Calculated properties

We ran r2SCAN on BaSrB4C4 (I422) and found that its optical dielectric constant calculated with r2SCAN is 12.26.